Simulation summary

formula, symmetry, system, theory, remark, result
Cu (copper), Fm-3m, "brittle cleavage along a (110) sheet of Sn solutes occupying Cu lattice sites, 2.77 Sn atoms/nm² (1 per 4 primitive in-plane cells), charge-neutral supercell, cleavage plane between atomic layers 1.26 Å apart, Sn in the crystal prior to cleavage", r2SCAN, -, Bader charge on Sn 0.37 e; minimum Sn-Cu distance 2.585 Å; dilation normal to the plane of the sheet 0.19 Å
one Sn interstitial in FSG (SiOF) with 7% F, -, "defect charge +1, energetically preferred site of each cell, arithmetic mean over cells", r2SCAN, the glass is a bond-switching model, Bader charge on the Sn atom 0.89 e; net spin moment 1 μ_B
CoSi2, Fm-3m, Sn on Co's site, r2SCAN, -, Bader charge on Sn -0.29 e; magnetic moment on the Sn atom 0.0 μ_B; V_rel 19.7 Å^3; minimum Sn-Si distance 2.62 Å
"hydroxylated rutile SnO2(110), with 4.7 terminal OH and 4.7 bridging OH per nm²", -, surface Sn atom (bonded to 6 O; 2.0 Å below the surface's top heavy atom; one of 12 alike), r2SCAN on r2SCAN+rVV10 geometries, -, "atoms-in-molecules (AIM) charge on Sn in the ground state 2.56 e; final-state Bader charge of Sn, including the core-hole charge 2.88 e; spread of the Sn 3d5/2 initial-state shifts across like atoms (highest minus lowest) 0.28 eV"
Sn atom inserted into amorphous AlN, -, "defect charge +2, energetically preferred site of each cell, arithmetic mean over cells", r2SCAN, a learned potential made the glass, Bader charge on the Sn atom 0.99 e; net spin moment 0 μ_B
NiAl (nickel monoaluminide), Pm-3m, Sn substituting for Al, r2SCAN, -, Bader charge on Sn 0.06 e; magnetic moment on the Sn atom 0.0 μ_B; V_rel 7.5 Å^3; minimum Sn-Ni distance 2.56 Å; minimum Sn-Al distance 2.91 Å
Au (gold), Fm-3m, "brittle cleavage along a (111) sheet of Sn solutes occupying Au lattice sites, 3.39 Sn atoms/nm² (1 per 4 primitive in-plane cells), charge-neutral supercell, cleavage plane between atomic layers 2.38 Å apart, Sn in the crystal prior to cleavage", r2SCAN, -, Bader charge on Sn 0.88 e; minimum Sn-Au distance 2.917 Å; dilation normal to the plane of the sheet 0.16 Å
Sn atom inserted into amorphous W2N, -, "relaxed from the largest voids, site-averaged", r2SCAN, a learned potential made the glass, "Bader partial charge of tin at rest, not at the saddle point 0.43 e; V_Bader(Sn) at the energy minimum 18.4 Å^3; on-site magnetic moment of tin in its relaxed configuration 0.0 μ_B; distance from Sn to its nearest neighbor at rest 2.42 Å"
Fe (elemental iron), Im-3m, "brittle cleavage along a (110) sheet of Sn solutes occupying Fe lattice sites, 4.55 Sn atoms/nm² (1 per 4 primitive in-plane cells), charge-neutral supercell, cleavage plane between atomic layers 1.97 Å apart, Sn in the crystal prior to cleavage", PBEsol, -, Bader charge on Sn 0.20 e; minimum Sn-Fe distance 2.415 Å; magnetic moment on the Sn atom 0.11 μ_B; dilation normal to the plane of the sheet 0.23 Å
α-quartz SiO2(0001) with 9.7 geminal silanols per nm², -, "Sn atom (in C8H26N4Sn; bonded to 4 N, and to O of the surface) of reacted Sn(NMe2)4 (turned into C8H26N4Sn (with H2 from the slab, on O)), coverage 0.70 per nm²", r2SCAN on r2SCAN+rVV10 geometries, other products may be lower, "atoms-in-molecules (AIM) charge on Sn in the ground state 2.25 e; final-state Bader charge of Sn, including the core-hole charge 2.46 e; adsorbate Bader electron gain in the core-hole state (overstates charge transfer) 0.17"
monoclinic hafnium(IV) oxide, P21/c, "F interstitial defect adjacent to Sn substituting for Hf, charge -3, atom: Sn with 7 O at 2.23 to 2.63 Å and 1 F at 2.52 Å, part of the defect", r2SCAN, -, QTAIM atomic charge of Sn in the ground state 1.54 e
GaAs, F-43m, "Sn on Ga's site at the antiphase boundary on (110), after sliding sideways from the ideal structure, charge +1", r2SCAN (VASP), -, Bader charge on Sn at the site closest to the fault plane 0.6 e; closest tin–arsenic contact at the position nearest the plane of the fault 2.600 Å; distance of the Sn atom from its nominal position when occupying the site nearest the fault plane 0.03 Å; tin Bader net charge away from the fault (bulk-like site) 0.8 e; shortest nearest-neighbour distance d(Sn–As) at a site remote from the fault 2.598 Å; off-site shift Δr(Sn) at a site remote from the fault 0.01 Å